Calculated properties

Within HSE06 on r2SCAN geometries, Be on In's site at the perfect screw dislocation in InP (F4̄3m) (Burgers vector 1/2⟨110⟩, line along ⟨110⟩, core structure: glide set, reconstructed with a double period, one defect per 16.7 Å of line) (remark: the same calculation in r2SCAN missed its lab check in Si) is found to have a binding energy to the dislocation (positive if they attract, Fermi level 0.55 eV above the valence band) of 1.09 eV and a binding energy to the dislocation (positive if they attract, Fermi level 1.25 eV above the valence band) of 0.22 eV.